According to r2SCAN+rVV10, substitutional Cr on the Mg site in layered hexagonal MgMoN2 (1-in-8 replacement) has a theoretical largest eigenvalue gap in the neighborhood of the Fermi level of 0.328 eV and a theoretical energy of the lowest unoccupied state relative to the highest occupied state of 0.000 eV.
At the DFT-PBEsol level, a thin film exposing the (010) face of Ca6Pd5Ag (approximately 15 Å thick, {110} in cubic notation, with strontium replacing the outermost calcium) shows a near-Fermi-level density of states (DOS, window half-width ≈ 0.2 eV) of 0.326 states/eV per atom.
At the DFT-HSE06 level, LaZnAl in C2/m, No. 12 shows a near-Fermi-level density of states (DOS, window half-width ≈ 0.4 eV) of 0.401 states/eV per atom.
At the DFT-HSE06 level, In4P2AsSb in I-42m, No. 121 shows a theoretical largest eigenvalue gap in the neighborhood of the Fermi level of 0.628 eV and a theoretical energy of the lowest unoccupied state relative to the highest occupied state of 0.628 eV.
At the N12 level, MgHg4STe2Se2 in Pm, No. 6 (remark: doubtful: it includes the strain energy of another functional's geometry) shows an E_form of -0.26 eV/atom.
At the DFT-PBEsol level, a neutral Mo vacancy in WMo2CrN4 in P-6m2 (32-atom cell, from the pure elements) shows a formation enthalpy of 0.52 eV.
At the rMS-RPBEl level, the (001) surface of PtSbAs in P213 (12.4 Å film) (remark: doubtful: the gap is so narrow that the bands may be crossed or inverted) shows a theoretical minimum vertical band gap of 0.079 eV.
According to DFT-r2SCAN, a neutral Cd vacancy (site 2 of 3) in Cd3Hg3SeTe5 in P3m1, No. 156 (36-atom simulation cell) (remark: doubtful: the moment doesn't fit the electron count, so bands are partly filled on this k-mesh) has a theoretical energy of the lowest unoccupied state relative to the highest occupied state of 0.000 eV.
According to DFT-r2SCAN, MgRuGa in I4mm, No. 107 has an E_form of -0.26 eV/atom.
According to SevenNet-0 (machine-learned potential), Co6CuAg in Pmm2, No. 25 has an E_form of 0.22 eV/atom.
At the mBEEF level, CaPt2AuO6 in C2/m, No. 12 shows a near-Fermi-level density of states (DOS, window half-width ≈ 0.4 eV) of 0.249 states/eV per atom.
According to DFT-PBEsol, Pt6Ni5Al in C2/m, No. 12 has an aggregate compressional wave velocity V_P of 4.848 km s⁻¹, a transverse acoustic velocity v_T in polycrystalline form of 2.475 km s⁻¹ and a Debye characteristic temperature from elastic data of 350.9 K.